Calculated properties

At the LDA level, In3Li (Pm-3m) shows a formation energy of -0.19 eV atom⁻¹. At the HSE06 level, Sc2CuAl3 (P-6m2) shows a formation energy of -0.46 eV atom⁻¹. At the PBEsol level, PdGa7 (Fm-3m, No. 225) shows a formation energy of -0.09 eV atom⁻¹. At the PBEsol level, Ge2Si (P-62m, No. 189) shows a formation energy of 0.33 eV atom⁻¹. At the RPA@r2SCAN level, VPtGa (F-43m, No. 216) shows a formation energy of -0.48 eV atom⁻¹. At the MS0 level, Sr2Ca4TeSe5 (C2) shows a formation energy of -2.10 eV atom⁻¹. According to HSE06, LaW2Al4 (I4/mmm, No. 139) has a formation energy of -0.24 eV atom⁻¹. At the PBEsol level, MoNbPd4 (Pmmm, No. 47) shows a formation energy of -0.30 eV atom⁻¹. At the BEEF-vdW level, RbSiH2 (C2, No. 5) shows a formation energy of -0.12 eV atom⁻¹. At the HSE06 level, Ca2AgPt3 (R-3m, No. 166) shows a formation energy of -0.81 eV atom⁻¹. According to PET-MAD-S 1.6 (machine-learned potential), LiTe2S (Cm, No. 8) has a formation energy of -0.34 eV atom⁻¹. At the RPA@r2SCAN level, ScVB4 (P6/mmm, No. 191) shows a formation energy of -0.83 eV atom⁻¹. At the PBEsol level, Rb3K3Hg3Te2Se (Imm2, No. 44) shows a formation energy of -0.73 eV atom⁻¹. At the PET-OMat-S (machine-learned potential) level, Zr6ZnP2 (P-62m, No. 189) shows a formation energy of -0.74 eV atom⁻¹. According to SCAN+rVV10, Sr2RuBO6 (Fm-3m) (remark: not the ground state) has a formation energy of -2.08 eV atom⁻¹. According to PBEsol, SnBi3 (Pmm2, No. 25) has a formation energy of 0.03 eV atom⁻¹. At the HSE06 level, CrAl2Ga2 (Fmmm, No. 69) shows a formation energy of 0.08 eV atom⁻¹. According to MS2, Mo2Ge (P-3m1) has a formation energy of 0.06 eV atom⁻¹. According to r2SCAN, NiCu (Pm-3m, No. 221) has a formation energy of 0.12 eV atom⁻¹. At the PET-MAD-S 1.6 (machine-learned potential) level, Zn5S2Se2Te (Imm2, No. 44) shows a formation energy of -0.85 eV atom⁻¹. According to PBEsol, TaGaP (P4/nmm) has a formation energy of -0.52 eV atom⁻¹. At the PET-MAD-S 1.6 (machine-learned potential) level, ordered Sr0.5Ca1.5Zn (P4mm, No. 99) shows a formation energy of -0.15 eV atom⁻¹. At the HSE06 level, SrAuZn2Ge (I4mm, No. 107) (remark: doubtful: it includes the strain energy of another functional's geometry) shows a formation energy of -0.48 eV atom⁻¹. According to HSE06, MgTa3C (Pm-3m, No. 221) (remark: doubtful: it includes the strain energy of another functional's geometry) has a formation energy of -0.04 eV atom⁻¹.